ZnMe2 adsorbed on bare Ir(111) (coverage 0.98 per nm², reacted: split into ZnCH3 (on Ir) and CH3 (on Ir), 1 Zn-C bond opened) was studied in vdW-DF2 (remark: the same calculation in r2SCAN+rVV10 missed its lab check), where its ΔE_ads, reactive, from the gas phase (exothermic < 0) equals -1.52 eV. Within ωB97M-V//r²SCAN+rVV10, the reaction O-H* + SiMe2(C2H4CF3)(NMe2) → O-SiMe2(C2H4CF3)* + HNMe2 (SiMe2(C2H4CF3)(NMe2) = (dimethylamino)dimethyl(3,3,3-trifluoropropyl)silane) on SiOCH model surface of methylated a-SiO₂ (2.8 Si-CH₃/nm², 1.4 OH/nm²) (1.45 nm² supercell) (remark: not checked against measurements; one patch of a glass that a learned potential made; the slab may have a lower form) is found to have a final-state energy with products adsorbed, relative to reactants at infinite separation of -1.63 eV, an overall reaction energy, separated reactants to separated products of -1.26 eV and an energy cost of desorbing the volatile by-product of 0.37 eV.